{"formula": "bare (1̄11) surface of monoclinic ZrO₂", "case": "surface Zr atom (bonded to 6 O, and to Cl of the adsorbate; 1.1 Å below the adsorbate-free surface's top heavy atom; one of 2 alike) beside intact adsorbed TaCl5, surface coverage 0.75 nm⁻²", "xc": "r2SCAN ΔSCF on r2SCAN+rVV10 geometries", "remark": "its lab check passed, but had no case like this; its calibration, in a metal, may not carry over; less sure for a transition metal in a compound", "core-level Zr 3d5/2 binding energy (from the vacuum level of the adsorbate-free surface, calibrated to one measured line) [eV]": 186.81}